DFT results

hybrid DFT (HSE06) run on F8Mn2Si [#12] finished: max abs(m) in Mn atomic spheres = 4.26 μB
DFT (r2SCAN) run on pyrochlore indium disilicate finished: bulk/shear modulus ratio = 2.41, longitudinal sound velocity = 8.05 km s⁻¹, transverse elastic wave velocity vt = 4.16 km s⁻¹, average sound speed v_avg = 4.66 km s⁻¹, Debye temperature = 654 K, κ_min = 2.0 W/mK
DFT (r2SCAN) run on Cu2GaRu [#123] finished: unscreened intraband plasma energy = 4.50 eV, smallest principal value of unscreened ħω_p = 4.12 eV, lowest plasmon energy = 16.39 eV, quasi-static Q_LSPR (−ε1/ε2) at 633 nm = 0.01, solar absorptance of an opaque sample = 45 %, VLT (10 nm film) = 24 %
DFT (r2SCAN) run on Ca4PdAu [P4/mmm] finished: CIELAB lightness L* = 90, color coordinate a* = -6, b* (CIELAB color) = 7, C*ab = 9